Calculated properties

formula & symmetry & case & expt. & theory & remark & result \\
\hline
rhombohedral PdIn & R$\bar{3}$m & tin substituting for indium ($\mathrm{Sn_{In}}$), site fraction 1/16 & - & GGA-PBEsol & - & density of states within about 0.4 eV of the Fermi level 0.391 states/eV per atom \\
Ba3MgZn2B3O9F3 & R3 & - & - & r²SCAN0 & - & calculated band gap 6.46 eV \\
fcc thorium(110) surface & - & 8.8 Å thick & Th (Fm-3m): work function = 3.4 eV (Richardson-Dushman fit, thermionic emission) & r²SCAN+SOC & - & work function 2.91 eV \\
shcherbinaite (vanadium(V) oxide) & - & (010) face, 11.7 Å thick & bulk V2O5 (Pmmn): band gap = 2.17 eV & HSE06 hybrid DFT & - & calculated band gap 2.56 eV \\
In2AlN3 & P3m1 & neutral N vacancy (site 6 of 6), 48-atom cell, from the pure elements & - & DFT-LDA & doubtful: it includes the strain energy of another functional's geometry & defect formation energy 3.69 eV \\
orthorhombic SrSnO3 & Pnma & (100) surface, 5.8 Å film & - & rigid-ion Morse (force field) & doubtful & surface energy 1.56 J/m² \\
rhombohedral CuCrSe$_{2}$ (copper chromium diselenide) & R3m & (11$\bar{2}$0) face, 5.5 Å thick & - & DFT-LDA & - & work function 5.05 eV \\
trigonal Sn$_{3}$Bi$_{2}$(0001) surface & P$\bar{3}$m1 & 7.0 Å thick & - & GGA-PBE & - & work function 3.86 eV \\